DFT results

Within r2SCAN meta-GGA, Cu (copper) is found to have a DOS within ~0.2 eV of E_F of 0.283 states/eV per atom, a mean magnitude of the group velocity on the Fermi surface of 11.53 10⁵ m/s, a polycrystalline shear modulus in the Voigt-Reuss-Hill approximation of 56.77 GPa, a polycrystalline Young's modulus (Hill) of 152.4 GPa, an elastic stiffness coefficient c11 of 198.8 GPa and an elastic stiffness coefficient c12 of 141.7 GPa. In the lab, it shows a shear modulus of 46 GPa (99.90% pure), a Young's modulus of 130 GPa (fcc, 298 K), a C11 of 168.4 GPa (cubic, single crystal, 298 K) and a C12 of 121 GPa (single crystal, 300 K).

tetragonal Cu₂AgCo (P4/mmm) (at 2.5 GPa) was studied in r²SCAN+rVV10, where its DOS within ~0.2 eV of E_F equals 0.420 states/eV per atom, its spin polarization ratio near the Fermi energy equals -45.21 % and its largest local magnetic moment (spin contribution) equals 1.905 Bohr magnetons.

Within WC, tetragonal CdMgNa₄ (I422) is found to have a DOS within ~0.2 eV of E_F of 0.454 states/eV per atom.

half-Heusler BiCuMg (F-43m) was studied in GGA-PBEsol, where its DOS within ~0.2 eV of E_F equals 0.195 states/eV per atom, its mean magnitude of the group velocity on the Fermi surface equals 7.737 10⁵ m/s, its polycrystalline shear modulus in the Voigt-Reuss-Hill approximation equals 32.65 GPa, its polycrystalline Young's modulus (Hill) equals 83.85 GPa, its elastic stiffness coefficient c11 equals 100.5 GPa and its elastic stiffness coefficient c12 equals 46.89 GPa.

hexagonal ZrHfN₂ (P-6m2) was studied in GGA-PBEsol, where its DOS within ~0.2 eV of E_F equals 0.273 states/eV per atom.

tetragonal diplatinum silicide was studied in LDA+SOC, where its DOS within ~0.2 eV of E_F equals 0.256 states/eV per atom and its mean magnitude of the group velocity on the Fermi surface equals 9.610 10⁵ m/s.

MgSnSTe (P4/mmm) (at 1.5 GPa) was studied in TPSS (remark: doubtful), where its DOS within ~0.2 eV of E_F equals 0.085 states/eV per atom.

Within SCAN, niggliite (SnPt) is found to have a DOS within ~0.2 eV of E_F of 0.344 states/eV per atom and a mean magnitude of the group velocity on the Fermi surface of 10.24 10⁵ m/s.

Au2Ni3Sn2 (Cm) (-2.4% uniaxial strain along [010]) was studied in r2SCAN meta-GGA, where its DOS within ~0.2 eV of E_F equals 0.615 states/eV per atom.

rhombohedral TiMg₂GeSe₆ (R3) was studied in GGA-PBE (remark: doubtful), where its DOS within ~0.2 eV of E_F equals 0.088 states/eV per atom.

hexagonal CoZnMn₂Ge₂ (P-6m2) was studied in optB88-vdW, where its DOS within ~0.2 eV of E_F equals 0.580 states/eV per atom, its spin polarization ratio near the Fermi energy equals -0.66 % and its largest local magnetic moment (spin contribution) equals 2.556 Bohr magnetons.

tetragonal AlScTi₂O₆ (P4/mmm) was studied in GGA-PBEsol, where its DOS within ~0.2 eV of E_F equals 0.701 states/eV per atom, its spin polarization ratio near the Fermi energy equals 99.99 % and its largest local magnetic moment (spin contribution) equals 0.962 Bohr magnetons.

TiCu2Al (P4/mmm) was studied in GGA-PBE, where its DOS within ~0.2 eV of E_F equals 0.891 states/eV per atom, its mean magnitude of the group velocity on the Fermi surface equals 3.268 10⁵ m/s, its polycrystalline shear modulus in the Voigt-Reuss-Hill approximation equals 49.11 GPa, its polycrystalline Young's modulus (Hill) equals 130.2 GPa, its elastic stiffness coefficient c11 equals 194.4 GPa and its elastic stiffness coefficient c12 equals 68.46 GPa.

Within WC, rhombohedral CdPbTe₂ (R-3m) (remark: doubtful) is found to have a DOS within ~0.2 eV of E_F of 0.107 states/eV per atom.

Within GGA-PBEsol, NiAu4 (Im-3m) is found to have a DOS within ~0.2 eV of E_F of 0.694 states/eV per atom.

orthorhombic Mn₂Nb₂TaSc (Imm2) (-1% biaxial strain in the (001) plane) was studied in GGA-PBE, where its DOS within ~0.2 eV of E_F equals 0.718 states/eV per atom.

tetragonal TaTiSr₂O₆ (P4/mmm) was studied in DFT-LDA, where its DOS within ~0.2 eV of E_F equals 0.204 states/eV per atom.

Within PBEsol+D3(BJ), tetragonal tin(II) oxide (-3% biaxial strain in the (001) plane) is found to have a DOS within ~0.2 eV of E_F of 0.078 states/eV per atom.

Within GGA-PBEsol, rhombohedral PbPd₅Ge (R3m) is found to have a DOS within ~0.2 eV of E_F of 0.604 states/eV per atom.

Within DFT-LDA, tetragonal Fe₃Mn (P4/mmm) is found to have a DOS within ~0.2 eV of E_F of 1.180 states/eV per atom, a spin polarization ratio near the Fermi energy of 39.72 % and a largest local magnetic moment (spin contribution) of 2.096 Bohr magnetons.

trigonal PtSTe (P3m1) (at 1 GPa) was studied in vdW-DF-cx, where its DOS within ~0.2 eV of E_F equals 0.286 states/eV per atom and its mean magnitude of the group velocity on the Fermi surface equals 4.876 10⁵ m/s.

CuRuSeTe (R3m) was studied in GGA-PBE, where its DOS within ~0.2 eV of E_F equals 0.500 states/eV per atom and its mean magnitude of the group velocity on the Fermi surface equals 4.061 10⁵ m/s.

Ti4ZrN5 (R-3m) was studied in DFT-LDA, where its DOS within ~0.2 eV of E_F equals 0.403 states/eV per atom.

Within GGA-PBEsol, Heusler MnNi2Sn (Fm-3m) is found to have a DOS within ~0.2 eV of E_F of 0.652 states/eV per atom, a mean magnitude of the group velocity on the Fermi surface of 4.387 10⁵ m/s, a spin polarization ratio near the Fermi energy of -27.69 % and a largest local magnetic moment (spin contribution) of 3.464 Bohr magnetons.